Calculated properties

N on O's site next to Si on Zr's site in monoclinic ZrO2 (P21/c) (charge +3, on the O site with 3 Zr at 2.05 to 2.16 Å) was studied in DFT (r2SCAN) (remark: such values missed their lab check), where its initial-state O 1s core-level binding energy shift relative to the pristine crystal for an atom 3.1 Å from the defect center (higher value of 2 inequivalent site types at that distance) equals 0.65 eV, its initial-state O 1s ΔBE referenced to the defect-free host (1 atom, distance to defect center 3.4 Å, algebraic minimum over 2 nonequivalent sites at that distance) equals 0.47 eV, its initial-state O 1s core-level binding energy shift relative to the pristine crystal for an atom 3.4 Å from the defect center (higher value of 2 inequivalent site types at that distance) equals 0.59 eV, its initial-state O 1s core-level shift ΔE_B with respect to the perfect crystal for the atom at 3.5 Å from the defect centre equals 0.90 eV, its initial-state O 1s core-level shift ΔE_B with respect to the perfect crystal for the atom at 4.2 Å from the defect centre equals 0.48 eV and its initial-state O 1s core-level shift ΔE_B with respect to the perfect crystal for the atom at 5.4 Å from the defect centre equals 0.76 eV.

A N(O)-Nb(Sn) pair in tetragonal rutile SnO2 (in the q = 0 charge state) was studied in DFT (r2SCAN) (remark: such values missed their lab check), where its O 1s ΔBE (initial state, defective minus perfect crystal, 2-atom average at 3.8 Å from the defect center) equals -0.07 eV.

The H(i) defect in ZrHfO4 (No. 7) (polar orthorhombic phase, alternating Hf/Zr (001) layers, charge state +1) was studied in DFT (r2SCAN) (remark: such values missed their lab check), where its initial-state O 1s core-level shift ΔE_B with respect to the perfect crystal for the atom at 3.3 Å from the defect centre equals 0.15 eV, its initial-state O 1s core-level shift ΔE_B with respect to the perfect crystal for the atom at 3.7 Å from the defect centre equals 0.23 eV, its initial-state O 1s core-level shift ΔE_B with respect to the perfect crystal for the atom at 4.0 Å from the defect centre equals 0.27 eV, its initial-state O 1s ΔBE referenced to the defect-free host (1 atom, distance to defect center 4.2 Å, algebraic minimum over 2 nonequivalent sites at that distance) equals 0.21 eV, its initial-state O 1s core-level binding energy shift relative to the pristine crystal for an atom 4.2 Å from the defect center (higher value of 2 inequivalent site types at that distance) equals 0.29 eV and its initial-state O 1s core-level shift ΔE_B with respect to the perfect crystal for the atom at 4.5 Å from the defect centre equals 0.24 eV.

Hf on Al's site in alpha-Al2O3 (R-3c) (charge +1) was studied in DFT (r2SCAN) (remark: such values missed their lab check), where its O 1s ΔBE (initial state, defective minus perfect crystal, 3-atom average at 2.0 Å from the defect center) equals 0.90 eV, its O 1s ΔBE (initial state, defective minus perfect crystal, 3-atom average at 2.1 Å from the defect center) equals 0.71 eV and its O 1s ΔBE (initial state, defective minus perfect crystal, 3-atom average at 3.2 Å from the defect center) equals 0.47 eV.

Within DFT (r2SCAN), a Vac(Ti)-H(i) pair in rutile TiO2 (No. 136) (in the q = -3 charge state) (remark: such values missed their lab check) is found to have an initial-state O 1s core-level shift ΔE_B with respect to the perfect crystal for the atom at 1.5 Å from the defect centre of 0.17 eV, an initial-state O 1s ΔBE referenced to the defect-free host (1 atom, distance to defect center 2.1 Å, algebraic minimum over 2 nonequivalent sites at that distance) of -0.32 eV, an initial-state O 1s core-level binding energy shift relative to the pristine crystal, averaged over 2 atoms at 2.1 Å from the defect center (higher value of 2 inequivalent site types at that distance) of -0.12 eV, an initial-state O 1s core-level shift ΔE_B with respect to the perfect crystal for the atom at 2.3 Å from the defect centre of -0.24 eV, an initial-state O 1s core-level shift ΔE_B with respect to the perfect crystal for the atom at 2.7 Å from the defect centre of -0.33 eV and an O 1s ΔBE (initial state, defective minus perfect crystal, 2-atom average at 3.1 Å from the defect center) of 0.06 eV.

A H(i)-O(i) pair in cubic Y2O3 (No. 206) (in the q = +1 charge state) was studied in DFT (r2SCAN) (remark: such values missed their lab check), where its initial-state O 1s core-level shift ΔE_B with respect to the perfect crystal for the atom at 1.6 Å from the defect centre equals 2.90 eV, its initial-state O 1s core-level shift ΔE_B with respect to the perfect crystal for the atom at 1.8 Å from the defect centre equals 1.94 eV, its initial-state O 1s core-level shift ΔE_B with respect to the perfect crystal for the atom at 2.1 Å from the defect centre equals 2.81 eV, its initial-state O 1s core-level shift ΔE_B with respect to the perfect crystal for the atom at 2.4 Å from the defect centre equals 0.27 eV, its initial-state O 1s core-level shift ΔE_B with respect to the perfect crystal for the atom at 2.6 Å from the defect centre equals 0.15 eV and its initial-state O 1s core-level shift ΔE_B with respect to the perfect crystal for the atom at 2.8 Å from the defect centre equals 0.52 eV.

Within DFT (r2SCAN), the As(Zn) defect in zincite (ZnO) (in the q = +1 charge state) (remark: such values missed their lab check) is found to have an O 1s ΔBE (initial state, defective minus perfect crystal, 3-atom average at 1.8 Å from the defect center) of 1.65 eV and an initial-state O 1s core-level shift ΔE_B with respect to the perfect crystal for the atom at 2.7 Å from the defect centre of -0.52 eV.

Within DFT (r2SCAN), Mg on Si's site next to S on O's site in α-quartz SiO2 (P3221) (charge -2) (remark: such values missed their lab check) is found to have an O 1s ΔBE (initial state, defective minus perfect crystal, 2-atom average at 2.4 Å from the defect center) of -3.88 eV, an initial-state O 1s core-level shift ΔE_B with respect to the perfect crystal for the atom at 2.6 Å from the defect centre of -3.79 eV, an initial-state Si 2p core-level shift ΔE_B with respect to the perfect crystal for the atom at 2.6 Å from the defect centre of -2.16 eV, an initial-state Si 2p core-level shift ΔE_B with respect to the perfect crystal for the atom at 3.1 Å from the defect centre of -2.46 eV, an initial-state O 1s core-level shift ΔE_B with respect to the perfect crystal for the atom at 3.2 Å from the defect centre of -1.78 eV and an initial-state O 1s core-level shift ΔE_B with respect to the perfect crystal for the atom at 3.3 Å from the defect centre of -1.75 eV.

Within DFT (r2SCAN), the Li(Ga) defect in β-Ga2O3 (No. 12) (-2 charge state, on the gallium site with 6 oxygen neighbors between 1.94 and 2.07 Å) (remark: such values missed their lab check) is found to have an O 1s ΔBE (initial state, defective minus perfect crystal, 3-atom average at 2.0 Å from the defect center) of -1.66 eV, an initial-state O 1s core-level shift ΔE_B with respect to the perfect crystal for the atom at 2.1 Å from the defect centre of -1.45 eV and an O 1s ΔBE (initial state, defective minus perfect crystal, 2-atom average at 2.3 Å from the defect center) of -1.42 eV.

Within DFT (r2SCAN), a F(O)-N(O) pair in ZnGaInO4 (No. 10) (0 charge state, on one oxygen site bonded to 2 Ga at 1.88–2.15 Å and 2 Zn at 1.97 Å and another bonded to 2 Ga at 1.89–1.90 Å and 2 Zn at 1.99–2.34 Å, gallium and zinc arranged in rows) (remark: such values missed their lab check) is found to have an initial-state O 1s core-level shift ΔE_B with respect to the perfect crystal for the atom at 2.5 Å from the defect centre of 0.33 eV, an initial-state O 1s core-level shift ΔE_B with respect to the perfect crystal for the atom at 2.7 Å from the defect centre of 0.26 eV, an initial-state O 1s core-level shift ΔE_B with respect to the perfect crystal for the atom at 2.8 Å from the defect centre of -0.51 eV, an initial-state O 1s core-level shift ΔE_B with respect to the perfect crystal for the atom at 3.0 Å from the defect centre of -0.38 eV, an initial-state O 1s core-level shift ΔE_B with respect to the perfect crystal for the atom at 3.2 Å from the defect centre of 0.01 eV and an initial-state O 1s core-level shift ΔE_B with respect to the perfect crystal for the atom at 3.8 Å from the defect centre of 0.06 eV.

The Br(O) defect in bixbyite In2O3 (No. 206) (in the q = +3 charge state) was studied in DFT (r2SCAN) (remark: such values missed their lab check), where its initial-state O 1s core-level shift ΔE_B with respect to the perfect crystal for the atom at 1.8 Å from the defect centre equals 3.51 eV, its initial-state O 1s ΔBE referenced to the defect-free host (1 atom, distance to defect center 3.0 Å, algebraic minimum over 2 nonequivalent sites at that distance) equals 1.05 eV, its initial-state O 1s core-level binding energy shift relative to the pristine crystal for an atom 3.0 Å from the defect center (higher value of 2 inequivalent site types at that distance) equals 1.29 eV, its initial-state O 1s core-level shift ΔE_B with respect to the perfect crystal for the atom at 3.1 Å from the defect centre equals 1.03 eV, its initial-state O 1s core-level shift ΔE_B with respect to the perfect crystal for the atom at 3.2 Å from the defect centre equals 1.48 eV and its mean O 1s BE shift vs. defect-free bulk in the initial-state approximation (2 atoms 3.3 Å from the defect centre, lower-valued of 2 groups at this distance) equals 1.11 eV.

Within DFT (r2SCAN), the Si(Hf) defect in HfSiO4 (No. 141) (in the q = 0 charge state) (remark: such values missed their lab check) is found to have a ΔE_B(O 1s) relative to the perfect crystal (initial state, mean of 2 atoms 1.8 Å from the defect centre, 3rd highest value among 3 kinds of site there) of 0.63 eV, an initial-state O 1s core-level binding energy shift relative to the pristine crystal for an atom 1.8 Å from the defect center (2nd highest value among 3 inequivalent site types at that distance) of 0.71 eV, an oxygen 1s initial-state core-level shift (CLS) in binding energy with respect to the pristine crystal, for the one atom with the highest value among 3 inequivalent types 1.8 Å from the center of the defect of 0.95 eV, an initial-state O 1s core-level shift ΔE_B with respect to the perfect crystal for the atom at 1.9 Å from the defect centre of 0.62 eV, an initial-state O 1s core-level shift ΔE_B with respect to the perfect crystal for the atom at 2.4 Å from the defect centre of -0.50 eV and an O 1s ΔBE (initial state, defective minus perfect crystal, 2-atom average at 3.0 Å from the defect center) of -0.94 eV.